DFT results

phonons alone in r2SCAN, at 300 K run on Pr2ZnSb4 (P-4m2) finished: mean free path of electrons at 300 K in r2SCAN = 6.7 nm